Simulation summary

crystal, space group, theory, result
Hf5Rh4Zn, #123, r2SCAN meta-GGA, density of states at the Fermi energy 0.67 per eV per atom
Li3Ce2AgSe6, #12, r2SCAN with spin–orbit coupling, valence-band spin-splitting energy 0.00 meV; linear spin-splitting coefficient for holes 0.00 eV Å; conduction band spin-splitting energy 0.00 meV; linear spin-splitting coefficient of the conduction band 0.00 eV Å